DFT results

r2SCAN and r2SCAN+rVV10 predicts that Cu2GaAlTe4 (I-4) has a no of 3.163 and a nc of 3.160.
r2SCAN and r2SCAN+rVV10 predicts that PNF2 (Cmc21) has a refractive index for light polarized along the a axis of 1.415, a refractive index for light polarized along the b axis of 1.477 and a nc of 1.640. When PNF2 (P21/c) is measured, the refractive index is 1.37 (at 589 nm, least principal value). When PNF2 (monoclinic, P21/c) is measured, the refractive index is 1.463 (single crystal, greatest principal value).
r2SCAN meta-GGA predicts that tetragonal Cd2TeSe (#115) has a no of 2.667 and a nc of 2.664.
r2SCAN meta-GGA gives Cu4TiS4 (I-42m) a no of 3.027 and a nc of 3.017.
r2SCAN meta-GGA predicts that monoclinic AgB4O6F (#5) has a n for E ∥ (θ = 4° from z, φ = 180° from x) of 1.475, a n for E ∥ (θ = 86° from z, φ = 0° from x) of 1.635 and a refractive index for light polarized along the b axis of 1.636.
r2SCAN meta-GGA gives orthorhombic Li4Zn(NH2)6 (#20) a refractive index for light polarized along the a axis of 1.622, a refractive index for light polarized along the b axis of 1.686 and a nc of 1.623.
r2SCAN meta-GGA predicts that tetragonal Zr3Pd4Sb4 (#121) has a no of 4.143 and a nc of 4.118.
r2SCAN meta-GGA predicts that rhombohedral ZnAlPS (#160) has a no of 2.515 and a nc of 2.521.
r2SCAN meta-GGA gives monoclinic Ag2SiSe3 (#9) a n for E ∥ (θ = 81° from z, φ = 180° from x) of 2.593, a n for E ∥ (θ = 9° from z, φ = 0° from x) of 2.837 and a refractive index for light polarized along the b axis of 2.881.
r2SCAN meta-GGA predicts that LiNbO2 (R3m) has a no of 3.226 and a nc of 1.914.
r2SCAN meta-GGA gives hexagonal SrHfSi3O9 (#188) a no of 1.663 and a nc of 1.677.
r2SCAN meta-GGA predicts that tetragonal LiHgPO4 (#113) has a no of 1.873 and a nc of 1.708.